C15 YCo<sub>2</sub>, (111)-oriented surface by r2SCAN → surface energy γ 1.37 J/m2
orthorhombic BaHo<sub>2</sub>NiO<sub>5</sub> [No. 71], (112)-oriented surface by r2SCAN+U → surface energy γ 1.26 J/m2
orthorhombic Mn<sub>2</sub>Fe<sub>3</sub>In<sub>3</sub> [No. 71], (114)-oriented surface by r2SCAN → surface energy γ 1.02 J/m2
hexagonal Nb<sub>2</sub>MnFe<sub>3</sub> [No. 194], (20-23)-oriented surface by r2SCAN → surface energy γ 2.74 J/m2
orthorhombic SrTi<sub>2</sub>O<sub>5</sub> [No. 63], (021)-oriented surface by r2SCAN → surface energy γ 0.79 J/m2
trigonal MgZr<sub>5</sub>Ru<sub>6</sub> [No. 164], (10-11)-oriented surface by r2SCAN → surface energy γ 2.46 J/m2
Ag3Se4Cl [R3m], (01-12) surface by r2SCAN (remark: may be polar) → surface energy γ 0.20 J/m2
orthorhombic Mo<sub>2</sub>SBr<sub>2</sub> [No. 63], (100)-oriented surface by r2SCAN+rVV10 → surface energy γ 0.13 J/m2
orthorhombic K<sub>2</sub>SiN<sub>2</sub> [No. 72], (010)-oriented surface by r2SCAN → surface energy γ 0.39 J/m2
orthorhombic SrMnS<sub>2</sub> [No. 62], (101)-oriented surface by r2SCAN+rVV10 → surface energy γ 0.65 J/m2
orthorhombic CdGeN<sub>2</sub> [No. 33], (110)-oriented surface by r2SCAN+rVV10 (remark: may be polar) → surface energy γ 1.89 J/m2
monoclinic Ag<sub>2</sub>ZnSiSe<sub>4</sub> [No. 7], (011)-oriented surface by r2SCAN → surface energy γ 0.24 J/m2